According to r2SCAN with HSE06 band edges, a Li(Sr) center in GaSr2GeN (P21/m) (Wyckoff 2e, fractional coordinates (0.2, 0.25, 0.97), defect formation energy minimized over allowed chemical potentials) has a ΔH_f (E_F = E_VBM + E_g/2) of 1.18 eV.
At the r2SCAN with HSE06 band edges level, a Ti(Ta) center in M-Ta3LiO8 (at (0.24, 0.09, 0.75), Wyckoff 8f, defect E_form minimized over allowed chemical potentials) shows a ΔH_f (E_F = E_VBM + E_g/2) of 0.45 eV.